When ordered TiSi0.6Ge0.4 in Cm, #8 (on the lattice of Sn5Si3Ge2) is calculated with rMS-RPBEl, the mean density of states in a window of roughly ±0.2 eV centred on E_F is 1.013 states/eV per atom.
When Fe5Pt4Pd in Pmmm, #47 is calculated with MS1, the mean density of states in a window of roughly ±0.2 eV centred on E_F is 0.588 states/eV per atom, the spin polarization P close to the Fermi level is -42.94 % and the largest atomic spin magnetic moment is 3.141 μ_B.
When In3BAs2Sb2 in Pmm2, #25 is calculated with DFT-PBEsol, the mean density of states in a window of roughly ±0.2 eV centred on E_F is 0.141 states/eV per atom, the polycrystalline shear modulus in the Voigt-Reuss-Hill approximation is 22.22 GPa, the Young's modulus (Voigt–Reuss–Hill average) is 59.03 GPa, the Poisson's ratio ν_H in the Hill approximation is 0.328, the H_V (empirical estimate) is 3.355 GPa and the longitudinal sound speed in the polycrystalline material is 3.880 km s⁻¹.
We ran DFT (r2SCAN) on La5PSb4 in I4/mmm (+3.6% biaxial strain in the (001) plane) and found that its mean density of states in a window of roughly ±0.2 eV centred on E_F is 0.060 states/eV per atom, its energy difference ΔE with respect to the unstrained lattice is 35.11 meV atom⁻¹ and its mean biaxial stress (tension positive) is 4.221 GPa.
We ran DFT-PBEsol on Ag3Cu2NiBi2 in R3m, #160 (on the lattice of Ag3Cu2NiSn2) and found that its mean density of states in a window of roughly ±0.2 eV centred on E_F is 0.255 states/eV per atom.
When Hf2Se3 in C2/m, #12 is calculated with mBEEF, the mean density of states in a window of roughly ±0.2 eV centred on E_F is 0.423 states/eV per atom.
We ran DFT (r2SCAN) on ordered MnSe0.5Te0.5 in Pmmn, #59 (+3% biaxial strain in the (001) plane) (remark: not the ground state) and found that its mean density of states in a window of roughly ±0.2 eV centred on E_F is 0.102 states/eV per atom, its spin polarization P close to the Fermi level is 75.72 %, its largest atomic spin magnetic moment is 4.525 μ_B, its energy difference ΔE with respect to the unstrained lattice is 13.97 meV atom⁻¹ and its mean biaxial stress (tension positive) is 3.240 GPa.
We ran optB88-vdW on Sr6Pt2Au in P-31m, #162 (remark: doubtful: the k-mesh, or the interpolation on it, may be too coarse) and found that its mean density of states in a window of roughly ±0.2 eV centred on E_F is 0.490 states/eV per atom.
We ran DFT (r2SCAN) on YGa3 in Pm-3m, #221 (remark: doubtful) and found that its mean density of states in a window of roughly ±0.2 eV centred on E_F is 0.413 states/eV per atom and its mean Fermi velocity ⟨v_F⟩ is 6.973 10⁵ m/s.
We ran LDA (VWN) on ZrCo5 in P6/mmm, #191 and found that its mean density of states in a window of roughly ±0.2 eV centred on E_F is 1.841 states/eV per atom, its spin polarization P close to the Fermi level is -44.62 % and its largest atomic spin magnetic moment is 1.208 μ_B.
When AgCuBi in I4/mmm, #139 (on the lattice of AgCuSn) is calculated with WC, the mean density of states in a window of roughly ±0.2 eV centred on E_F is 0.402 states/eV per atom.
We ran MS0 on Ga2As2Se3Te3 in P2/m, #10 (+0.5% uniaxial strain along [010]) and found that its mean density of states in a window of roughly ±0.2 eV centred on E_F is 0.346 states/eV per atom.
We ran AM05 on Ti2AuAg in Pmma, #51 and found that its mean density of states in a window of roughly ±0.2 eV centred on E_F is 0.571 states/eV per atom.
When VCu2 in Immm, #71 is calculated with DFT-PBEsol, the mean density of states in a window of roughly ±0.2 eV centred on E_F is 0.751 states/eV per atom and the mean Fermi velocity ⟨v_F⟩ is 2.573 10⁵ m/s.
When MnCo2Al in Fm-3m is calculated with PBEsol+SOC, the mean density of states in a window of roughly ±0.2 eV centred on E_F is 0.522 states/eV per atom, the largest atomic spin magnetic moment is 2.607 μ_B and the largest orbital moment magnitude on any atom is 0.014 μ_B.
When Al4GaN4As in I-4m2, #119 is calculated with MVS, the mean density of states in a window of roughly ±0.2 eV centred on E_F is 0.091 states/eV per atom.